Computed values

Calculations on an O atom (bonded to 3 In and 1 Ga; 2.82 Å from the defect) at an O vacancy (charge 0; the missing O was bonded to 3 In and 1 Zn; nearest metals Zn at 1.7 Å, In at 1.8 Å, In at 2.6 Å, In at 3.1 Å and In at 3.3 Å) in a-InGaZnO4 cooled at a rate of 3 × 10¹² K/s with r2SCAN meta-GGA (remark: not checked against measurements; a learned potential made the glass; with the core hole its sign may differ) yield an initial-state chemical shift of the O 1s binding energy from its mean in the defect-free film of 0.33 eV and an O 1s binding energy shift without final-state effects, relative to the same atom in the absence of the defect of -0.05 eV.